According to HISS, the nitrogen-vacancy pair (N_O–Vac_O) in m-hafnium(IV) oxide (4-fold Hf-coordinated O site (mean distance 2.20 Å) and 4-fold Hf-coordinated O site (mean distance 2.20 Å), total magnetic moment 0 μB for q = -1 and 1 μB for q = -2, metastable configuration for q = -2) (remark: the pair isn't bound at some charges; from an extrapolated curve; such barriers missed their lab check, and real ones can be far lower) has an electron capture barrier from Marcus theory (initial charge state -1) of 0.12 eV.
According to r2SCAN meta-GGA, a rhodium-for-indium substitution (Rh_In) in bixbyite diindium trioxide [Ia-3] (In sublattice position coordinated by 6 O atoms, mean separation 2.18 Å, total spin magnetization 2 μB (charge state +2), 1 μB (charge state +1)) (remark: the carrier changes its orbital on the way; such barriers missed their lab check, and real ones can be far lower) has an electron capture barrier from Marcus theory (initial charge state +2) of 0.50 eV.
According to r2SCAN meta-GGA, the platinum-sulfur pair (Pt_Si–S_Si) in diamond cubic elemental silicon (net spin moment: 0 μB for charge +2, 1 μB for charge +1) (remark: the carrier changes its orbital on the way; other motions may carry the capture; such barriers missed their lab check, and real ones can be far lower) has an electron capture barrier from Marcus theory (initial charge state +2) of 0.96 eV.
According to HISS, a zinc-for-titanium substitution (Zn_Ti) in rutile (titanium(IV) oxide) (net spin moment: 1 μB for charge -1, 0 μB for charge -2) (remark: one charge is never the lowest (negative U); depends on the cell's size; from an extrapolated curve; such barriers missed their lab check, and real ones can be far lower) has an electron capture barrier from Marcus theory (initial charge state -1) of 0.41 eV.
According to r2SCAN meta-GGA, the germanium-phosphorus pair (Ge_Si–P_Si) in β-trisilicon tetranitride (net spin moment: 0 μB for charge +1, 1 μB for charge 0) (remark: one charge is never the lowest (negative U); such barriers missed their lab check, and real ones can be far lower) has an electron capture barrier from Marcus theory (initial charge state +1) of 0.00 eV, a classical hole capture barrier at charge 0 from the configuration coordinate diagram of 1.18 eV and an activation barrier for capture of a hole at charge 0, Marcus model of 1.41 eV.
At the DD-r²SCAN level, Zn on Si's site in 4H-SiC [P63mc] (on the hexagonal site of Si, net spin 3 μB at charge +1 and 2 μB at charge 0) (remark: the spin is unsure; such barriers missed their lab check, and real ones can be far lower) shows an activation barrier for capture of a hole at charge 0, Marcus model of 0.00 eV.
At the r2SCAN meta-GGA level, a chromium-for-boron substitution (Cr_B) in boron nitride [F-43m] (net spin moment: 2 μB for charge +1, 3 μB for charge 0) (remark: such barriers missed their lab check, and real ones can be far lower) shows an electron capture barrier from Marcus theory (initial charge state +1) of 1.44 eV, a classical hole capture barrier at charge 0 from the configuration coordinate diagram of 1.70 eV and an activation barrier for capture of a hole at charge 0, Marcus model of 1.52 eV.
At the HSE06 hybrid DFT level, a rhodium-for-indium substitution (Rh_In) in zincblende indium monophosphide (net spin moment: 0 μB for charge +2, 1 μB for charge +1) (remark: such barriers missed their lab check, and real ones can be far lower) shows an electron capture barrier from Marcus theory (initial charge state +2) of 1.38 eV, a classical hole capture barrier at charge +1 from the configuration coordinate diagram of 0.00 eV and an activation barrier for capture of a hole at charge +1, Marcus model of 0.00 eV.
According to HISS, P on Si's site next to interstitial H in alpha-quartz SiO2 [P3221] (net spin 1 μB at charge +1 and 0 μB at charge 0, in a metastable form at charge +1) (remark: one charge is never the lowest (negative U); other motions may carry the capture; one vibration describes it poorly; such barriers missed their lab check, and real ones can be far lower) has an electron capture barrier from Marcus theory (initial charge state +1) of 0.32 eV.
At the r2SCAN meta-GGA level, a gold-for-aluminum substitution (Au_Al) in α-aluminum(III) oxide [R-3c] (net spin moment: 1 μB for charge +1, 2 μB for charge 0) (remark: the carrier changes its orbital on the way; such barriers missed their lab check, and real ones can be far lower) shows an activation barrier for capture of a hole at charge 0, Marcus model of 0.07 eV.
At the DD-r²SCAN level, a rhodium-for-hafnium substitution (Rh_Hf) in ordered Hf0.5Zr0.5O2 [Pc] (spin-polarized, total moment 1 μB at charge state -2 and 0 μB at charge state -3, not the lowest-energy structure but a metastable one at charge state -2) (remark: the host also self-traps holes; such barriers missed their lab check, and real ones can be far lower) shows an activation barrier for capture of a hole at charge -3, Marcus model of 1.78 eV.
According to HISS, a technetium-for-magnesium substitution (Tc_Mg) in rocksalt magnesium monoxide (net spin moment: 3 μB for charge +2, 2 μB for charge +1) (remark: the carrier changes its orbital on the way; such barriers missed their lab check, and real ones can be far lower) has an electron capture barrier from Marcus theory (initial charge state +2) of 1.99 eV, a classical hole capture barrier at charge +1 from the configuration coordinate diagram of 0.98 eV and an activation barrier for capture of a hole at charge +1, Marcus model of 0.90 eV.
At the HISS level, F on O's site next to a vacancy of Ga in beta-Ga2O3 [C2/m] (on the Ga site with 4 O neighbours at a mean 1.84 Å and the O site with 3 Ga neighbours at a mean 1.91 Å, net spin 3 μB at charge +1 and 2 μB at charge 0, in a metastable form at charge 0) (remark: the spin is unsure; such barriers missed their lab check, and real ones can be far lower) shows an electron capture barrier from Marcus theory (initial charge state +1) of 0.79 eV.
At the HSE06 hybrid DFT level, the magnesium-vacancy pair (Mg_Ga–Vac_N) in alpha-gallium mononitride (net spin moment: 0 μB for charge +2, 1 μB for charge +1) (remark: one charge is never the lowest (negative U); such barriers missed their lab check, and real ones can be far lower) shows an electron capture barrier from Marcus theory (initial charge state +2) of 0.58 eV, a classical hole capture barrier at charge +1 from the configuration coordinate diagram of 0.00 eV and an activation barrier for capture of a hole at charge +1, Marcus model of 0.00 eV.
At the HSE06 hybrid DFT level, yttrium on a lattice site (Y_C) in cubic diamond (carbon) (net spin moment: 1 μB for charge +2, 0 μB for charge +1) (remark: may be a broken-symmetry spin state; the spin is unsure; the carrier changes its orbital on the way; such barriers missed their lab check, and real ones can be far lower) shows an activation barrier for capture of a hole at charge +1, Marcus model of 0.01 eV.
According to HISS, the lithium-lithium pair (Li_Zn–Li_Zn) in indium gallium zinc oxide [P2/m] (cation-ordered structure, total magnetic moment 1 μB for q = +1 and 0 μB for q = 0) (remark: from an extrapolated curve; such barriers missed their lab check, and real ones can be far lower) has an electron capture barrier from Marcus theory (initial charge state +1) of 0.42 eV, a classical hole capture barrier at charge 0 from the configuration coordinate diagram of 0.06 eV and an activation barrier for capture of a hole at charge 0, Marcus model of 0.04 eV.